We ran r2SCAN on MoSi2 (C11b), (114)[1-10] symmetric tilt GB, Cl on Si site (substitutional at a Si site 0.3 Å from the GB plane, one solute per 0.81 nm²) (remark: not checked against measurements; the solute relaxes over 1 Å off that site) and found that its impurity segregation energy with respect to a substitutional lattice site in bulk MoSi2 (negative if bound) is -1.36 eV.